Simulation summary

crystal, space group, functional, energy difference ΔE vs. the rutile-type polymorph [meV/atom]
MgF₂, No. 60, r2SCAN, 7.55